First-principles data

compound  space group  experiment  method  result
LiBa$_2$AlS$_4$  #11  -  r2SCAN+rVV10  DOS effective mass m$_d$* of the conduction band 0.53 m_0; effective density of states at the conduction band edge at 300 K 9.7e+18 cm^-3; CB1–CB2 separation 1.08 eV; m$_h$* 0.96 m_0; DOS effective mass m*$_{DOS}$ (holes) 1.8 m_0; effective density of states for holes at T = 300 K 6.3e+19 cm^-3
Cs$_2$NpBr$_5$Cl  #107  -  r2SCAN+rVV10  DOS effective mass m$_d$* of the conduction band 13 m_0; effective density of states at the conduction band edge at 300 K 1.2e+21 cm^-3; ΔE to next CB (same spin) 0.00 eV; m$_h$* 22 m_0; DOS effective mass m*$_{DOS}$ (holes) 13 m_0; effective density of states for holes at T = 300 K 1.2e+21 cm^-3
C12H16I3KMnO15  P1  -  r2SCAN+U+rVV10  DOS effective mass m$_d$* of the conduction band 11 m_0; effective density of states at the conduction band edge at 300 K 9.5e+20 cm^-3; ΔE to next CB (same spin) 1.47 eV; exchange splitting between the conduction band minima of the two spin channels 0.00 eV; m$_h$* 1.8 m_0; DOS effective mass m*$_{DOS}$ (holes) 4.0 m_0
LiAc$_2$MoO$_6$  #14  -  r2SCAN+U  DOS effective mass m$_d$* of the conduction band 3.3 m_0; effective density of states at the conduction band edge at 300 K 1.5e+20 cm^-3; ΔE to next CB (same spin) 0.00 eV; exchange splitting between the conduction band minima of the two spin channels 0.44 eV; m$_h$* 3.9 m_0; DOS effective mass m*$_{DOS}$ (holes) 2.5 m_0
KSb$_2$  #12  -  r2SCAN+rVV10  DOS effective mass m$_d$* of the conduction band 0.29 m_0; effective density of states at the conduction band edge at 300 K 4e+18 cm^-3; CB1–CB2 separation 0.72 eV; m$_h$* 0.55 m_0; DOS effective mass m*$_{DOS}$ (holes) 2.6 m_0; effective density of states for holes at T = 300 K 1e+20 cm^-3
KCrP$_2$Se$_5$S$_2$  #5  -  r2SCAN+rVV10  DOS effective mass m$_d$* of the conduction band 7.4 m_0; effective density of states at the conduction band edge at 300 K 5e+20 cm^-3; ΔE to next CB (same spin) 0.03 eV; m$_h$* 5.5 m_0; DOS effective mass m*$_{DOS}$ (holes) 7.0 m_0; effective density of states for holes at T = 300 K 4.6e+20 cm^-3
BaCu$_2$F$_8$  #97  -  DFT-r2SCAN  DOS effective mass m$_d$* of the conduction band 16 m_0; effective density of states at the conduction band edge at 300 K 1.6e+21 cm^-3; CB1–CB2 separation 0.00 eV; m$_h$* 13 m_0; DOS effective mass m*$_{DOS}$ (holes) 13 m_0; effective density of states for holes at T = 300 K 1.1e+21 cm^-3
BaAl$_2$SnS$_6$  #15  -  r2SCAN+rVV10  DOS effective mass m$_d$* of the conduction band 0.39 m_0; effective density of states at the conduction band edge at 300 K 6e+18 cm^-3; CB1–CB2 separation 0.89 eV; m$_h$* 3.1 m_0; DOS effective mass m*$_{DOS}$ (holes) 5.9 m_0; effective density of states for holes at T = 300 K 3.6e+20 cm^-3
BiTeCl  P63mc  -  r2SCAN+rVV10  DOS effective mass m$_d$* of the conduction band 0.28 m_0; effective density of states at the conduction band edge at 300 K 3.6e+18 cm^-3; CB1–CB2 separation 0.20 eV; m$_h$* 0.90 m_0; DOS effective mass m*$_{DOS}$ (holes) 1.7 m_0; effective density of states for holes at T = 300 K 5.5e+19 cm^-3
ZrBr2  P-1  -  r2SCAN+rVV10  DOS effective mass m$_d$* of the conduction band 4.8 m_0; effective density of states at the conduction band edge at 300 K 2.7e+20 cm^-3; ΔE to next CB (same spin) 0.19 eV; m$_h$* 5.8 m_0; DOS effective mass m*$_{DOS}$ (holes) 7.6 m_0; effective density of states for holes at T = 300 K 5.3e+20 cm^-3
Rb2RuO2F4  C2/m  -  DFT-r2SCAN  DOS effective mass m$_d$* of the conduction band 13 m_0; effective density of states at the conduction band edge at 300 K 1.2e+21 cm^-3; CB1–CB2 separation 0.04 eV; m$_h$* 18 m_0; DOS effective mass m*$_{DOS}$ (holes) 26 m_0; effective density of states for holes at T = 300 K 3.3e+21 cm^-3
Sr4SbPBr2  P2/m, no. 10  -  r2SCAN+rVV10  DOS effective mass m$_d$* of the conduction band 0.67 m_0; effective density of states at the conduction band edge at 300 K 1.4e+19 cm^-3; CB1–CB2 separation 0.00 eV; m$_h$* 0.92 m_0; DOS effective mass m*$_{DOS}$ (holes) 2.0 m_0; effective density of states for holes at T = 300 K 7e+19 cm^-3
sidorenkite (Na$_3$Mn(CO$_3$)(PO$_4$))  -  -  r2SCAN+U  DOS effective mass m$_d$* of the conduction band 0.57 m_0; effective density of states at the conduction band edge at 300 K 1.1e+19 cm^-3; ΔE to next CB (same spin) 1.17 eV; DOS effective mass m*$_{DOS}$ (holes) 17 m_0; effective density of states for holes at T = 300 K 1.8e+21 cm^-3; energy offset ΔE to the next same-spin valence band 0.08 eV
LaMgReO$_6$  #149  -  DFT-r2SCAN  DOS effective mass m$_d$* of the conduction band 1.3 m_0; effective density of states at the conduction band edge at 300 K 3.7e+19 cm^-3; CB1–CB2 separation 0.37 eV; m$_h$* 4.6 m_0; DOS effective mass m*$_{DOS}$ (holes) 11 m_0; effective density of states for holes at T = 300 K 9.6e+20 cm^-3
Rb$_3$Mg$_2$HgCl$_9$  #164  -  r2SCAN+rVV10  DOS effective mass m$_d$* of the conduction band 0.41 m_0; effective density of states at the conduction band edge at 300 K 6.5e+18 cm^-3; CB1–CB2 separation 3.42 eV; m$_h$* 2.8 m_0; DOS effective mass m*$_{DOS}$ (holes) 10 m_0; effective density of states for holes at T = 300 K 8.2e+20 cm^-3
KLiThTe$_3$  #63  -  r2SCAN+rVV10  DOS effective mass m$_d$* of the conduction band 0.81 m_0; effective density of states at the conduction band edge at 300 K 1.8e+19 cm^-3; CB1–CB2 separation 0.10 eV; m$_h$* 1.3 m_0; DOS effective mass m*$_{DOS}$ (holes) 3.6 m_0; effective density of states for holes at T = 300 K 1.7e+20 cm^-3
TlCaSBr  #160  -  r2SCAN+rVV10  DOS effective mass m$_d$* of the conduction band 2.6 m_0; effective density of states at the conduction band edge at 300 K 1.1e+20 cm^-3; CB1–CB2 separation 1.04 eV; m$_h$* 0.64 m_0; DOS effective mass m*$_{DOS}$ (holes) 0.74 m_0; effective density of states for holes at T = 300 K 1.6e+19 cm^-3
Rb$_2$PbCdCl$_6$  #225  -  r2SCAN+rVV10  DOS effective mass m$_d$* of the conduction band 0.88 m_0; effective density of states at the conduction band edge at 300 K 2.1e+19 cm^-3; CB1–CB2 separation 2.21 eV; m$_h$* 0.61 m_0; DOS effective mass m*$_{DOS}$ (holes) 1.7 m_0; effective density of states for holes at T = 300 K 5.7e+19 cm^-3
C$_{12}$H$_9$ClN$_4$O$_6$  #4  -  r2SCAN+rVV10  DOS effective mass m$_d$* of the conduction band 7.9 m_0; effective density of states at the conduction band edge at 300 K 5.6e+20 cm^-3; CB1–CB2 separation 0.00 eV; m$_h$* 18 m_0; DOS effective mass m*$_{DOS}$ (holes) 9.1 m_0; effective density of states for holes at T = 300 K 6.9e+20 cm^-3
InAlAs$_2$  #160  -  r2SCAN+rVV10  DOS effective mass m$_d$* of the conduction band 0.082 m_0; effective density of states at the conduction band edge at 300 K 5.9e+17 cm^-3; CB1–CB2 separation 0.67 eV; m$_h$* 0.40 m_0; DOS effective mass m*$_{DOS}$ (holes) 1.0 m_0; effective density of states for holes at T = 300 K 2.7e+19 cm^-3
K$_2$Au$_2$P$_2$Se$_6$  #12  -  r2SCAN+rVV10  DOS effective mass m$_d$* of the conduction band 0.62 m_0; effective density of states at the conduction band edge at 300 K 1.2e+19 cm^-3; CB1–CB2 separation 0.49 eV; m$_h$* 0.94 m_0; DOS effective mass m*$_{DOS}$ (holes) 1.9 m_0; effective density of states for holes at T = 300 K 6.4e+19 cm^-3
Rb3GdF6  C2  -  DFT-r2SCAN  DOS effective mass m$_d$* of the conduction band 0.39 m_0; effective density of states at the conduction band edge at 300 K 6.1e+18 cm^-3; ΔE to next CB (same spin) 0.17 eV; exchange splitting between the conduction band minima of the two spin channels 0.05 eV; m$_h$* 29 m_0; DOS effective mass m*$_{DOS}$ (holes) 23 m_0
Ba$_7$Cr(BO$_3$)$_6$  #2  -  r2SCAN+U  DOS effective mass m$_d$* of the conduction band 12 m_0; effective density of states at the conduction band edge at 300 K 1e+21 cm^-3; ΔE to next CB (same spin) 2.43 eV; exchange splitting between the conduction band minima of the two spin channels 1.91 eV; m$_h$* 14 m_0; DOS effective mass m*$_{DOS}$ (holes) 10 m_0
RuTeSe  #198  -  DFT-r2SCAN  DOS effective mass m$_d$* of the conduction band 0.33 m_0; effective density of states at the conduction band edge at 300 K 4.8e+18 cm^-3; CB1–CB2 separation 1.15 eV; m$_h$* 2.6 m_0; DOS effective mass m*$_{DOS}$ (holes) 9.7 m_0; effective density of states for holes at T = 300 K 7.6e+20 cm^-3
NaCl-type TlBr  -  TlBr (cubic, Pm-3m): hole mass 0.7 m_e (polaron)  r2SCAN+rVV10  DOS effective mass m$_d$* of the conduction band 0.80 m_0; effective density of states at the conduction band edge at 300 K 1.8e+19 cm^-3; CB1–CB2 separation 2.09 eV; m$_h$* 0.42 m_0; DOS effective mass m*$_{DOS}$ (holes) 1.0 m_0; effective density of states for holes at T = 300 K 2.6e+19 cm^-3
alpha-PdCl$_2$  #58  -  r2SCAN+rVV10  DOS effective mass m$_d$* of the conduction band 2.2 m_0; effective density of states at the conduction band edge at 300 K 8e+19 cm^-3; CB1–CB2 separation 0.33 eV; m$_h$* 2.3 m_0; DOS effective mass m*$_{DOS}$ (holes) 3.3 m_0; effective density of states for holes at T = 300 K 1.5e+20 cm^-3
NaNpVCl$_6$  #163  -  r2SCAN+U+rVV10  DOS effective mass m$_d$* of the conduction band 20 m_0; effective density of states at the conduction band edge at 300 K 2.3e+21 cm^-3; ΔE to next CB (same spin) 0.00 eV; DOS effective mass m*$_{DOS}$ (holes) 25 m_0; effective density of states for holes at T = 300 K 3.1e+21 cm^-3; energy offset ΔE to the next same-spin valence band 0.00 eV
C$_{10}$H$_{10}$BrNO$_3$S  #2  -  r2SCAN+rVV10  DOS effective mass m$_d$* of the conduction band 6.4 m_0; effective density of states at the conduction band edge at 300 K 4e+20 cm^-3; CB1–CB2 separation 0.06 eV; m$_h$* 16 m_0; DOS effective mass m*$_{DOS}$ (holes) 12 m_0; effective density of states for holes at T = 300 K 9.9e+20 cm^-3
SiO$_2$  #74  -  DFT-r2SCAN  DOS effective mass m$_d$* of the conduction band 0.68 m_0; effective density of states at the conduction band edge at 300 K 1.4e+19 cm^-3; CB1–CB2 separation 0.59 eV; m$_h$* 3.0 m_0; DOS effective mass m*$_{DOS}$ (holes) 4.6 m_0; effective density of states for holes at T = 300 K 2.5e+20 cm^-3
Pb(NH$_3$)$_2$Cl$_2$  #12  -  r2SCAN+rVV10  DOS effective mass m$_d$* of the conduction band 1.2 m_0; effective density of states at the conduction band edge at 300 K 3.2e+19 cm^-3; CB1–CB2 separation 1.19 eV; m$_h$* 2.0 m_0; DOS effective mass m*$_{DOS}$ (holes) 3.8 m_0; effective density of states for holes at T = 300 K 1.9e+20 cm^-3
Ag$_6$TaVSe$_8$  #115  -  r2SCAN+rVV10  DOS effective mass m$_d$* of the conduction band 5.4 m_0; effective density of states at the conduction band edge at 300 K 3.2e+20 cm^-3; CB1–CB2 separation 0.00 eV; m$_h$* 0.73 m_0; DOS effective mass m*$_{DOS}$ (holes) 1.8 m_0; effective density of states for holes at T = 300 K 6.1e+19 cm^-3
C$_{14}$H$_{18}$CoN$_{12}$O$_8$  #2  -  r2SCAN+rVV10  DOS effective mass m$_d$* of the conduction band 9.1 m_0; effective density of states at the conduction band edge at 300 K 6.9e+20 cm^-3; ΔE to next CB (same spin) 0.05 eV; exchange splitting between the conduction band minima of the two spin channels 0.05 eV; DOS effective mass m*$_{DOS}$ (holes) 15 m_0; effective density of states for holes at T = 300 K 1.5e+21 cm^-3